Simulation summary

According to HSE, the Sc3GeN (100) surface in No. 127 (12.2 Å slab) has a theoretical VBM–CBM gap of 0.00 eV.
According to r²SCAN, antimony on the tin site (SbSn) in Pb2SnSSe2 in No. 164 (1-in-4 replacement) has a theoretical gap between the highest occupied and lowest unoccupied levels of 0.000 eV.
At the MS1 level, the (010) surface of Ni2CuAl4 in Amm2 (6.9 Å film) shows a work function φ of 4.10 eV.
According to r²SCAN, Bi substituting for Te (next to 2 Cd and 2 Zn) in CdZn3Se2Te2 in Amm2 (1 in 8) has a total magnetization of the cell of 1 μB and a highest spin magnetic moment among all atomic sites of 0.235 μB.